Calculated properties

Calculations on the Sc(Zr) defect in a sheet of ZrTiSe₂Te₂ (sublattice concentration 1/12) with BEEF-vdW (remark: doubtful) yield a total spin magnetic moment of the cell of 1 μ_B.
Calculations on the neutral V(P) defect in PdSi₃P₄ [I4̄2m] (32-atom simulation cell) with rSCAN (remark: doubtful) yield a total spin magnetic moment of the cell of 0.185 μ_B and a largest local magnetic moment (spin contribution) of 0.034 μ_B.
Calculations on the Y(Ba) defect in barium chromium sulfide (BaCrS₂) [P4/nmm] (sublattice concentration 1/8) with PBEsol (remark: doubtful) yield a total spin magnetic moment of the cell of 0.395 μ_B and a largest local magnetic moment (spin contribution) of 3.197 μ_B.
Calculations on the B(O) defect (4-fold site) in red lead [Pbam] (sublattice concentration 1/16) with r2SCAN+rVV10 (remark: doubtful: it relaxed to a cell whose proportions differ from the given one's by over 8%) yield a total spin magnetic moment of the cell of 1 μ_B and a largest local magnetic moment (spin contribution) of 0.351 μ_B.